Calculated properties

crystal & symmetry & system & theory & work function [eV] \\
\hline
UAs & Pm-3m & (110) surface, 9.8 Å film & HSE06 & 3.79 \\